DFT results

At the GGA-PBEsol level, Ga₂InP₂As (space group Imm2, No. 44) shows an orientationally averaged effective hole mass (harmonic average) of 0.130 m0, a Voigt–Reuss–Hill shear modulus of 40.84 GPa, a Young's modulus E in the Hill approximation of 103.4 GPa, a VRH Poisson's ratio of 0.266 and an empirically predicted hardness H_V of 6.167 GPa.
According to r2SCAN+D3(BJ), an atomically thin sheet of 4H-PbI₂ (2L) has an orientationally averaged effective hole mass (harmonic average) of 2.088 m0.
At the GLLB-SC level, HfGe₂N₄ (space group Fd3̄m, No. 227) shows an orientationally averaged effective hole mass (harmonic average) of 0.843 m0.
According to GGA-PBE, RbCsO₆Cl₂ (space group R3m, No. 160) (remark: doubtful) has an orientationally averaged effective hole mass (harmonic average) of 4.804 m0.
At the GFN1-xTB (tight binding) level, SnSi₃GeC₅ (space group C222₁, No. 20) (remark: doubtful) shows an orientationally averaged effective hole mass (harmonic average) of 0.764 m0.
At the r²SCAN level, WMoO6 (space group Pm) (remark: doubtful) shows an orientationally averaged effective hole mass (harmonic average) of 1.743 m0.
According to r²SCAN, HfSSe (space group P3m1) has an orientationally averaged effective hole mass (harmonic average) of 0.317 m0.
According to PBE+D3(BJ), an atomically thin sheet of W₄S₃O₅ (space group Cm, No. 8) (1-layer-thick film) has an orientationally averaged effective hole mass (harmonic average) of 1.179 m0.
According to rev-vdW-DF2, a sheet of W2SSe2Te (space group Cm) (2 layers) has an orientationally averaged effective hole mass (harmonic average) of 0.517 m0.
At the GGA-PBEsol level, an atomically thin sheet of SiAs shows an orientationally averaged effective hole mass (harmonic average) of 0.321 m0.
At the GLLB-SC level, a sheet of 1T-HfS2 (space group P-3m1) (2 layers) shows an orientationally averaged effective hole mass (harmonic average) of 0.309 m0.
At the vdW-DF-cx level, CuAg3Br4 (space group P-43m) shows an orientationally averaged effective hole mass (harmonic average) of 0.681 m0, a maximum zone-centre vibrational frequency of the computational cell of 162.2 1/cm and an E_mix (ref. AgBr and CuBr, both F4̄3m) of 1.867 meV per atom.
At the vdW-DF-cx level, Sc4AlInN6 (space group Cm) shows an orientationally averaged effective hole mass (harmonic average) of 0.445 m0 and an E_mix (ref. Sc₅InN₆ and Al₅InN₆, both C2/m) of 34.30 meV per atom.
According to GGA-PBEsol, Al₂GaIn₂P₅ (space group Cm, No. 8) has an orientationally averaged effective hole mass (harmonic average) of 0.244 m0 and an E_mix (ref. Ga₃Al₂P₅ and In₃Al₂P₅, both Cm) of 10.83 meV per atom.
At the rev-vdW-DF2 level, an atomically thin sheet of 2H-MoTe₂ (space group P6₃/mmc, No. 194) (2L) (remark: doubtful) shows an orientationally averaged effective hole mass (harmonic average) of 8.117 m0.
According to PBE+D3(BJ), an atomically thin sheet of Mo₂S₃Te (space group Cm, No. 8) (2L) has an orientationally averaged effective hole mass (harmonic average) of 1.956 m0.